Compound  Space group  Case  Theory  Remark  Result
Al3InAs2N2  C2, No. 5  -  PET-OMAD-S+D3(BJ) (machine-learned potential)  -  shear modulus (VRH average) 52.57 GPa; VRH Young's modulus 136.9 GPa; Poisson's ratio from the Hill-averaged bulk and shear moduli 0.302; longitudinal wave speed cL in a polycrystal 6.226 km/s; transverse elastic wave velocity in the polycrystal 3.318 km/s; θD from the mean sound velocity 435.8 K
BiTaSc2N4  P-6m2, No. 187  -  PBEsol  doubtful: it includes the strain energy of another functional's geometry  formation energy from the elements -1.40 eV per atom
GaIn3Se2S2  P3m1, No. 156  -3.6% (0001) biaxial strain  r2SCANh  -  theoretical band gap 2.23 eV
TaSe2  -  sheet  PET-OMAD-S (machine-learned potential)  -  lowest zone-center optical phonon frequency (negative if imaginary) 152.0 cm^-1
HfTiO4 (hafnium titanate)  Pmmm, No. 47  +4.5% shear deformation between [100] and [001]  PBEsol  -  theoretical min. direct gap 1.896 eV
NiIrSr2O6  I4/m, No. 87  at 12 gigapascals  PBE  doubtful  electronic density of states at the Fermi level N(EF) 0.209 states/eV per atom; spin polarisation in the vicinity of the Fermi level 32.99 %
PdRh  P4/mmm, No. 123  -  PBE  -  electronic DOS in a window of about ±0.2 eV centered on the Fermi energy 1.893 states/eV per atom; mean magnitude of the group velocity on the Fermi surface 3.408 10⁵ m/s
InAl  P4/mmm, No. 123  uniaxial strain ε = +4.5% along [001]  PBE  -  lowest zone-center optical phonon frequency (negative if imaginary) 84.66 cm^-1
ZnCdSSe  Pmm2, No. 25  at 1 gigapascals  Stillinger-Weber (force field)  -  V/N 23.4 A^3/atom
AlScYN3  Imm2, No. 44  -  PBE  -  theoretical min. direct gap 1.086 eV
SiGe  Imm2, No. 44  +2% (001) biaxial strain  PBE  -  strain energy 9.362 meV per atom; mean in-plane stress (negative in compression) 3.302 GPa
ZnHgMg2S4  Cm, No. 8  -  MACE-MPA-0 (machine-learned potential)  without LO-TO splitting  maximum zone-center phonon frequency (no LO-TO splitting) 351 cm^-1